Task: estimate the HSE06 + transition-state theory with r2SCAN prefactors result for H_i defect in amorphous Ga-Zn oxide, cation ratio Ga:Zn = 5:1 (model 1 (174 atoms/cell)) (remark: a learned potential made the glass; the activation energy is too high, to judge by measurements).
Answer: activation energy of the defect's diffusivity at charge +1, 100 to 400 °C 1.36 eV and log₁₀(D₀ / cm² s⁻¹) for charge state +1, 100–400 °C -1.6

Task: estimate the r2SCAN + transition-state theory result for an O vacancy in amorphous Ga-Zn oxide (Ga:Zn = 2:1) (168-atom sample no. 6) (remark: a learned potential made the glass; not checked against measurements).
Answer: activation energy of the defect's diffusivity at charge +2, 100 to 400 °C 1.02 eV and log₁₀(D₀ / cm² s⁻¹) for charge state +2, 100–400 °C -2.0